First-principles data

[HSE06 on r2SCAN geometries] amorphous In-Ga-Zn oxide (In:Ga:Zn = 1:1:4), O atom (bonded to 1 Ga and 3 Zn; 2.54 Å from the defect) at an O vacancy (charge +2; the missing O was bonded to 1 In and 3 Zn; nearest metals Zn at 2.4 Å, Zn at 2.4 Å, Zn at 2.4 Å, In at 2.6 Å and Zn at 3.1 Å) (remark: such values missed their lab check; a learned potential made the glass; includes a lasting rearrangement of the glass): C_Q (e²qQ/h) of ¹⁷O = 1.46 MHz